Simulation summary

GGA-PBEsol gives PtPd2Fe (Pmmm) (with the lattice vectors of FeCo2Pt) a density of states within about 0.2 eV of the Fermi level of 1.009 states/eV per atom, a mean Fermi velocity of 3.291 10⁵ m/s, a spin polarisation near the Fermi level of -6.20 % and a largest spin moment on one atom of 2.734 μB.
RPBE gives TiZr2N3 (P-3m1) a density of states within about 0.2 eV of the Fermi level of 0.341 states/eV per atom.